{"formula": "rock-salt SiC", "xc": "DFT (PBE)", "remark": "doubtful: it includes the strain energy of another functional's geometry", "energy difference ΔE with respect to the R3m phase [meV/atom]": 726.0}